Crystal; Symmetry; Theory; Remark; Formation energy [eV per atom]; lab value
MgGa2GeN4; No. 82; vdW-DF-cx; -; -0.77; -
Ti2NbVN4; No. 65; r2SCAN+D3(BJ)-ATM+SOC; doubtful: it includes the strain energy of another functional's geometry; -1.58; -
NbRh; No. 123; LDA; -; -0.44; -
TaRhAl2; No. 123; PW91; -; -0.47; -
RuAl2; Fddd; PBEsol; -; -0.69; -
AlBPSb; No. 156; PBEsol+SOC; -; -0.05; -
Ta2CuAl5; No. 123; r2SCAN+D3(BJ); -; -0.23; -
ScP2; No. 191; PET-OMAD-S (machine-learned potential); -; -0.55; -
Rb2PtC2; No. 164; MS2; doubtful: it includes the strain energy of another functional's geometry; 0.03; -
TiSiN; No. 109; PBEsol; -; -0.65; -
defect chalcopyrite HgAl2Se4; I-4; LDA; -; -0.69; -
KBa3; No. 225; LDA; -; 0.13; -
Heusler HfAu2In; -; MS2; doubtful: it includes the strain energy of another functional's geometry; -0.48; -
LaRuC; No. 129; PBEsol; -; -0.05; -
MgZn2S2Te; P3m1; r²SCAN; doubtful: it includes the strain energy of another functional's geometry; -1.02; -
HfNbC2; R-3m; r²SCAN; -; -0.94; -
Ru2IrNi; P3m1; LDA; -; 0.03; -
Ag3OI; Pm-3m; PBEsol+D3(BJ); -; -0.09; -
Hf2TaC2N; No. 164; r²SCAN; doubtful: it includes the strain energy of another functional's geometry; -1.37; -
TaRhW2; No. 123; LDA; -; 0.03; -
SnAu5; F-43m; PBEsol; -; 0.08; SnAu5 (ζ′, hcp, R32): formation enthalpy -34.8 kJ/mol
TiCoBi; No. 216; PBEsol; -; -0.36; -
AgCuSn3; No. 156; r²SCAN; -; 0.17; -
rock-salt indium mononitride; No. 225; r²SCAN; -; 0.07; InN (P63mc): formation enthalpy -17 kJ/mol
Pd2AuInSn; P3m1; PBEsol; -; -0.42; -
Zn3STe2; No. 119; PET-OMAD-S (machine-learned potential); -; -0.50; -
Rb4ICl3; Pm-3m; PBE; -; -1.86; -
Sc2BC2; No. 139; r²SCAN; -; -0.77; -
ordered AgAl0.5Ga0.5Te2; No. 82; PBEsol; -; -0.26; -
Ti2RuAl; No. 225; PET-OMat-S (machine-learned potential); -; -0.44; -
B1 lanthanum monoselenide; -; PBEsol; -; -2.03; formation enthalpy -398.5 kJ/mol (298.15 K, derived from measured atomisation enthalpy, Knudsen effusion mass spectrometry)
KLaTe2; No. 166; LAK; -; -1.70; -